First-principles data

We ran RPBE on rescaled r2SCAN geometries on a free-standing 3.06 nm thick (111) film of TiN (Fm-3m) (25 atomic layers, both faces Ti-terminated, 300 K, current along [1-21]) (remark: not checked against measurements) and found that its ballistic conductance divided by width (G$_{b}$/W) is 27.2 G₀/nm, its ballistic conductance per unit area is 0.683 ×10¹⁵ S/m², its ballistic G/A as a fraction of the bulk value is 0.543, its conductivity relative to bulk at the same constant relaxation time is 0.354 and its percentage of ballistic conductance carried by majority-spin electrons is 48 %.
When the aqueous cleavage of the Zn-O bond of Zn(OH)(H2O)2-OSn(OH)3 (a cluster model of an oxide of In, Ga, Zn or Sn, such as IGZO or ITO) by HF with H3O⁺ (microsolvated by 3 additional H2O, c(preassociated etchant) = 1 mol/L, entering ligand first adds to the metal center) is calculated with ωB97M-V/C-PCM//B3LYP-D4 (remark: this method missed its lab check; includes the metal's uptake of water; the metal may hold too few waters; forms with a further bridge, which can be much lower, were left out), the relative Gibbs energy of the pre-reactive complex (25 °C, separated reactants as zero) is -117.8 kJ mol⁻¹, the ΔG‡(TS1) vs. separated reactants (Zn–F formation, 25 °C) is -115.3 kJ mol⁻¹, the ΔG(INT1) at 25 °C relative to separated reactants (scissile bond intact, incoming non-water ligand coordinated to the metal) is -136.0 kJ mol⁻¹, the Gibbs free energy of the second transition state (H transfer) relative to the separated reactants at 25 °C is -119.8 kJ mol⁻¹, the free energy of intermediate 2, with the bond unbroken and a new non-aqua ligand on the metal centre, relative to the isolated reactants at 25 °C is -133.6 kJ mol⁻¹ and the Gibbs free energy change from the separated reactants to the product complex at 25 °C is -121.7 kJ mol⁻¹.
We ran r2SCAN-D4//ωB97X-D3(BJ) on the dissociative attachment of a free electron to AsF$_{2}$ (gas phase, products AsF⁻ and F) (remark: not checked against measurements) and found that its thermodynamic threshold (T = 0 K) is 3.63 eV.
When BO on the Ru/Si-terminated CsCl-type RuSi(110) surface is calculated with rev-vdW-DF2, the net Bader charge of the adsorbate is -0.30 e, the Δφ on adsorption at 0.97 nm² per adsorbate is 0.47 eV and the largest harmonic frequency of the adsorbed species is 1654 cm-1.